Calculated properties

Crystal  Space group  System  Functional  Remark  Vacuum work function [eV]
AsLaPdRhSb  -  (100)-oriented slab, around 9 Å in thickness, indices relative to the ordered structure's axes, outermost Rh exchanged for Ir  HSE03  -  4.20
Ge<sub>2</sub>PSc<sub>6</sub>Te<sub>3</sub>  C2/m  (010) face, thickness t = 5.9 Å  hybrid DFT (HSE06)  -  4.05
MoRuGe4  P21/m  (100) surface, 18.9 Å film  OFR2  -  4.56
CoNb<sub>2</sub>Rh  P4/mmm  (110) face, thickness t = 4.0 Å  DFT (PBEsol)  -  4.20
Ni<sub>4</sub>Sn<sub>6</sub>Y  I-42m  (001) face, thickness t = 4.6 Å  r²SCAN+rVV10  -  4.46
MgNiIn  Pnma  (100) surface, 8.5 Å film  DFT (PBEsol)  -  4.21
Al<sub>2</sub>Au<sub>3</sub>  Pnma  (100) face, thickness t = 17.9 Å  r²SCAN+D4  -  4.36
ReMo₂Se₆  Cm, No. 8  isolated sheet, 2L  rVV10  -  4.21
NNbTa  P2<sub>1</sub>/m  (010) face, thickness t = 9.3 Å  optB88-vdW  -  3.45
F<sub>6</sub>MoSr  I4/m  (110) face, thickness t = 4.3 Å  AM05  -  3.81
TaCoNiSi3  R3m  (11-20) surface, 7.7 Å film  hybrid DFT (HSE06)  -  4.55
Ta4In  C2/m  (100) surface, 6.8 Å film  MVS  doubtful: the cells may differ in a second way, such as a distortion that only some of them made, so their differences needn't come from the stated change  3.68